Calculated properties

α-cristobalite SiO2(101) with 4.9 single silanols per nm², C atom (in a molecule with no bond to the surface; bonded to 3 H and C; one of 3 alike) of intact adsorbed Sb(OEt)3, coverage 0.61 per nm² by r²SCAN ΔSCF on r²SCAN+rVV10 geometries (remark: not checked against measurements) => initial-state part of the C 1s shift (relative to C bonded to 3 H and C in gaseous Sb(OEt)3) 0.56 eV
Zr substituting for Ni at the Σ5 (210)[001] symmetric tilt grain boundary in CsCl-type NiAl, GB doped with 1 Zr per 0.37 nm², tension along z (GB normal) at 0 K, εxx = εyy = 0, 88-site bicrystal, min. width 5.7 Å, inter-GB distance 14 Å, εzz referred to the undoped bicrystal length, σzz > 0 for tension by DFT-PBEsol => tensile stress at 0% strain -6.9 GPa, tensile stress at 3% strain -0.1 GPa, tensile stress at 6% strain 4.9 GPa, tensile stress at 9% strain 9.5 GPa
N2O* → N2* + O* on Ru(0001) precovered with 1.3 hfac nm⁻², 1.59 nm² cell, hfac: hexafluoroacetylacetonate by rev-vdW-DF2 (remark: not checked against measurements) => ΔrE for separately adsorbed species -3.00 eV
bare silicon (100) with p(2×2) dimer buckling, one impact of a neutral 25 eV Cl atom, 0 K slab, normal-incidence trajectory whose line lies 1.79 Å from one Si at the top and 0.84 Å from another Si 1.4 Å under the top by PBEsol on r²SCAN geometries (remark: not checked against measurements; not converged with the k-mesh; one trajectory, not a mean; too near zero to tell its sign) => residual energy change of the relaxed slab with the Cl and everything it emitted, at rest, versus the pristine slab and the isolated projectile -0.88 eV
4H-SiC, Au_Si defect, 4H polytype, charge 0, spin 3/2, on the hexagonal site of Si, about C3v symmetry, nucleus: Si with 4 C at 1.86 to 1.88 Å, 3.11 Å from the atom with the most spin, mean of 3 alike by PBEsol on HSE06 geometries (remark: the isotropic part lacks core polarization) => ²⁹Si isotropic hf coupling (Axx + Ayy + Azz)/3 0.83 MHz, ²⁹Si anisotropic hyperfine parameter b (with A∥ = a + 2b) -0.34 MHz
amorphous gallium-zinc oxide (1:1 Ga:Zn), O atom (bonded to 1 Ga and 2 Zn; 3.08 Å from the defect) at interstitial H (charge -1; as a hydroxyl; nearest metals Zn at 2.4 Å, Zn at 2.5 Å, Ga at 2.6 Å, Zn at 2.7 Å and Ga at 2.9 Å) by DFT (r2SCAN) (remark: such values missed their lab check; a learned potential made the glass; metals trap two of the electrons) => ¹⁷O quadrupolar coupling constant C_Q 4.01 MHz, quadrupolar asymmetry parameter ηQ 0.66
sapphire (Al2O3), N_O–Mg_Al complex, spin-1 center in the 0 charge state, symmetry close to C1 by DD-PBE0 on HSE06 geometries => total spin-up minus spin-down population of the Al atoms 0.02 electrons, total spin-up minus spin-down population of the Mg atoms 0.02 electrons, total spin-up minus spin-down population of the N atoms 1.63 electrons, total spin-up minus spin-down population of the O atoms 0.34 electrons
amorphous indium-gallium oxide (1:5 In:Ga), O atom (bonded to 3 Ga at 1.85 to 2.05 Å), pristine structure from quench run 3 by HSE06 on r²SCAN geometries (remark: such values missed their lab check; a learned potential made the glass) => ¹⁷O quadrupolar coupling constant C_Q 4.60 MHz
hydroxylated monoclinic HfO2(-111), with 2.3 terminal OH and 2.3 bridging OH per nm², reaction Fe(CO)5 → Fe(CO)4* + CO (neutral ligand's displacement), 1.31 nm² cell by transition-state theory on RPBE//r²SCAN+rVV10 (remark: not checked against measurements) => log10 r (r in s⁻¹ per free site), from the gas phase at 1 Torr and 100 °C -27.6, log10 r (r in s⁻¹ per free site), from the gas phase at 1 Torr and 200 °C -21.7, log10 r (r in s⁻¹ per free site), from the gas phase at 1 Torr and 300 °C -17.9, log10 r (r in s⁻¹ per free site), from the gas phase at 1 Torr and 400 °C -15.1
cubic Y2O3, Zr_Y–F_O complex, charge 0, on the Y site with 6 O at 2.25 to 2.33 Å, atom: O with 1 Zr at 2.07 Å and 3 Y at 2.28 to 2.35 Å, 2.1 Å from the defect by DFT (r2SCAN) => ground-state partial charge on oxygen from Bader analysis -1.45 e, Δq_Bader(O) relative to the pristine bulk 0.02 e
Si2N2O (Cmc21), Co_Si defect, charge +1, spin 3, about C1 symmetry, nucleus: N with 2 Si at 1.75 to 1.76 Å and 1 Co at 1.90 Å, 1.9 Å from the atom with the most spin by hybrid DFT (HSE06) => principal component of A(¹⁴N) with the smallest absolute value 3.17 MHz, principal component of A(¹⁴N) with the second-largest magnitude 6.93 MHz, largest-magnitude principal component of the nitrogen-14 hyperfine interaction 19.4 MHz, core spin-polarisation contribution to the ¹⁴N Fermi contact term -6.42 MHz
the aqueous cleavage of the Ge-Ge bond of Ge(OH)-Ge at a corner of a ten-atom cage cut from germanium and capped with H, as on a (111) face (a cluster model of germanium) by HF, 3 further explicit waters, etchant at 1 mol/L, associative path by ωB97M-V/SMD//B3LYP-D4 (remark: this method missed its lab check; rough, as its top isn't a saddle; ωB97M-V's barriers for Ge and SiGe are far above those from measured etch rates) => ΔG‡(25 °C, largest rise from reactants or any earlier minimum) 130.1 kJ mol⁻¹, log₁₀(k_TST/s⁻¹) per bond (25 °C, [etchant] = 1 M) -10.0, log_10 of the per-bond second-order Eyring rate constant (M⁻¹ s⁻¹) at 25 °C in the dilute limit -10.0
amorphous In-Ga-Zn oxide (In:Ga:Zn = 3:2:1), Zn atom (with a share of the trapped electrons; neighbours O at 1.96, 2.06 and 2.16 Å; nearest metal Ga at 2.33 Å; 1.83 Å from the defect) at an O vacancy holding one H (charge -1; as H on metal; the missing O was bonded to 1 In, 1 Ga and 2 Zn; nearest metals Ga at 1.8 Å, Zn at 1.8 Å, In at 2.4 Å, Zn at 2.4 Å and Ga at 2.6 Å) by DFT (r2SCAN) (remark: a learned potential made the glass; it may ionize in a larger cell; metals trap two of the electrons, and in HSE06 such forms are almost never as stable as charge +1) => excess s-electron population in the atomic sphere over that of the same atom in the absence of the defect 0.08
gas-phase dissociative electron attachment e⁻ + SbH(NEtMe)2 → Sb(NEtMe)2 + H⁻ by CCSD(T)//ωB97X-D3(BJ) (remark: not checked against measurements) => thermochemical threshold at 0 K 2.02 eV
Co substituting for Cu at the coincidence interface of Al-terminated θ-CuAl2(001) with Ti(0001), Γ = 1/1.08 atoms/nm², 3:15 interface supercell, twisted by 15°, Ti lattice strained 0.1% and -3.6% by RPBE (remark: the same calculation in r2SCAN missed its lab check; an idealized interface, with no sites tried inside the Ti; the partner has distorted; the interface was relaxed in a higher electronic state; its electronic state is unsure; the conductor would break within itself first; the fracture surfaces are metastable) => Rice-Wang ΔW_sep per solute, solute retained on the cleaved CuAl2 surface (< 0 embrittling) -0.18 eV
(10-10)-oriented LaCl3 surface, reaction La(tfac)3* → La vacancy + La(tfac)3(g) (tfac = trifluoroacetylacetonate) at a top La atom (originally bonded to 8 Cl), A = 1.96 nm² per surface cell by rev-vdW-DF2//r²SCAN+rVV10 (remark: not checked against measurements) => etch product desorption energy 3.60 eV